PBEsol, with HSE06's band energies gives Mg2HgZnS4 (I-42m) (carriers: electrons) an acoustic phonons' share of the electrons' resistance, to the nearest 5% of 5 % and an electrons' density-of-states mass on HSE06's bands of 0.23 mₑ. PBEsol, with HSE06's band energies gives rhombohedral In2O3 (carriers: electrons) an acoustic phonons' share of the electrons' resistance, to the nearest 5% of 0.00 % and an electrons' density-of-states mass on HSE06's bands of 0.21 mₑ.